First-principles data

DD-PBE0 gives an O vacancy in amorphous In-Mg-Zn oxide (In:Mg:Zn = 3:1:2) (11 sampled sites that can trap electrons, Fermi level at the conduction band minimum) (remark: a learned potential made the glass; not checked against measurements) a site fraction with stable q = +2 of 55 % and a site fraction with stable q = 0 of 45 %.